Computed values

Calculations on GePt5 in C2/m, #12 with DFT (PBEsol) yield a cell volume per atom of 15.1 A^3/atom.
With DFT (PBEsol), we obtain for In4HgTe3 in Cmmm a cell volume per atom of 28.8 A^3/atom.